First-principles data

PBE gives HgZnSn2O6 (#146) (+2.4% biaxial strain parallel to (0001)) a mean in-plane stress, positive in tension of 6.689 GPa.

PBE gives PbSi5N8 (#166) ((0001) plane strained biaxially by +1.5%, remaining dimensions unchanged) a mean in-plane stress, positive in tension of 8.909 GPa.

PBEsol predicts that Ge3Si3N8 (#174) (-1.5% biaxial strain parallel to (0001)) has a mean in-plane stress, positive in tension of -7.160 GPa.

r²SCAN gives Sr2HfFeO6 (#225) (+0.8% biaxial strain parallel to (001)) a mean in-plane stress, positive in tension of 0.563 GPa.

PBEsol predicts that GeSi15 (#38) ((010) plane strained biaxially by -2.4%, remaining dimensions unchanged) has a mean in-plane stress, positive in tension of -6.010 GPa.

r²SCAN gives rock salt NaF (#225) (+2% biaxial strain parallel to (001)) a mean in-plane stress, positive in tension of 2.289 GPa.

PBE predicts that CoNi4Si10 (#139) (+1% biaxial strain parallel to (001)) (remark: doubtful) has a mean in-plane stress, positive in tension of 1.464 GPa.

PBEsol predicts that AgIn4AuSn4 (#5) (+2.4% biaxial strain parallel to (010)) has a mean in-plane stress, positive in tension of 0.183 GPa.

PBE gives ZnSnF6 (#6) ((100) plane strained biaxially by -4.5%, remaining dimensions unchanged) a mean in-plane stress, positive in tension of -6.433 GPa.

PBE predicts that Cu2BiSb (#187) (-1% biaxial strain parallel to (0001)) (remark: doubtful) has a mean in-plane stress, positive in tension of -1.192 GPa.

PBEsol gives orthorhombic Cu2GeSe3 (+0.5% biaxial strain parallel to (001)) (remark: doubtful) a mean in-plane stress, positive in tension of 0.318 GPa.

PBEsol gives SrBaTi2O6 (P4/mmm) (-2% biaxial strain in the (001) plane) a mean in-plane stress, positive in tension of -8.330 GPa.